{"formula": "clean amorphous InGaZnO₄ surface", "case": "Ga atom (bonded to 3 C, and to O of the surface) of intact adsorbed GaMe3, coverage 0.86 × 10¹⁴ cm⁻²", "xc": "PBEsol ΔSCF on r2SCAN+rVV10 geometries", "remark": "its lab check passed, but had no case like this; one small patch, and a learned potential made the glass; its calibration, in a metal, may not carry over; at best metastable, as a reacted form is lower", "Ga 2p3/2 XPS binding energy referred to the vacuum level of the surface before adsorption and calibrated to a single measured peak [eV]": 1122.08}